Computed values

In2SrP2 (space group No. 194) by r²SCAN+rVV10 -> percent expansion of the a axis for 1% volume expansion 0.33, Δc/c0 in percent at a ΔV/V0 of 1% 0.33
TmLaO3 (space group No. 62) by r2SCAN -> percent expansion of the a axis for 1% volume expansion 0.28, percentage b-axis strain at 1% volumetric strain 0.43, Δc/c0 in percent at a ΔV/V0 of 1% 0.29
Al4CaO7 (space group No. 15) by r2SCAN -> percent expansion of the a axis for 1% volume expansion 0.39, percentage b-axis strain at 1% volumetric strain 0.33, Δc/c0 in percent at a ΔV/V0 of 1% 0.30
Mg3TeO6 (space group R-3) by r2SCAN -> percent expansion of the a axis for 1% volume expansion 0.31, Δc/c0 in percent at a ΔV/V0 of 1% 0.38
Co3YO6 (space group No. 12) by r²SCAN+U -> percent expansion of the a axis for 1% volume expansion 0.28, percentage b-axis strain at 1% volumetric strain 0.28, Δc/c0 in percent at a ΔV/V0 of 1% 0.43
W2Gd2O7 (space group No. 88) by r²SCAN+U -> percent expansion of the a axis for 1% volume expansion 0.33, Δc/c0 in percent at a ΔV/V0 of 1% 0.34
Nb2Ba2O7 (space group No. 36) by r2SCAN -> percent expansion of the a axis for 1% volume expansion -0.14, percentage b-axis strain at 1% volumetric strain 0.51, Δc/c0 in percent at a ΔV/V0 of 1% 0.64
InCu3O6 (space group No. 65) by r2SCAN -> percent expansion of the a axis for 1% volume expansion 0.29, percentage b-axis strain at 1% volumetric strain 0.24, Δc/c0 in percent at a ΔV/V0 of 1% 0.47
CaScO4B (space group No. 62) by r2SCAN -> percent expansion of the a axis for 1% volume expansion 0.20, percentage b-axis strain at 1% volumetric strain 0.39, Δc/c0 in percent at a ΔV/V0 of 1% 0.41
SrTeO4 (space group No. 60) by r2SCAN -> percent expansion of the a axis for 1% volume expansion 0.50, percentage b-axis strain at 1% volumetric strain 0.25, Δc/c0 in percent at a ΔV/V0 of 1% 0.25
AgRhGeS4 (space group Imma) by r2SCAN -> percent expansion of the a axis for 1% volume expansion 0.35, percentage b-axis strain at 1% volumetric strain 0.30, Δc/c0 in percent at a ΔV/V0 of 1% 0.35
Pd2Co (space group No. 71) by r2SCAN -> percent expansion of the a axis for 1% volume expansion 0.32, percentage b-axis strain at 1% volumetric strain 0.30, Δc/c0 in percent at a ΔV/V0 of 1% 0.37